PBEsol on rescaled r2SCAN geometries gives cleavage through a sheet of Bi on Si sites in the (100) plane of Si in Fd-3m (1.69 Bi per nm² or 1 per 4 primitive cells of the plane, neutral cell, cut between atomic planes 1.36 Å apart) (remark: not checked against measurements; may be of another magnetic state) a change in work of separation per Bi solute atom vs. the undoped crystal, without surface relaxation of -3.20 eV, a critical stress σc for rigid cleavage, estimated at the r²SCAN peak-stress opening of 25.9 GPa and a relative change in maximum cleavage stress with respect to the pristine crystal, estimated at the separation where the r²SCAN traction peaks of -13.9 %.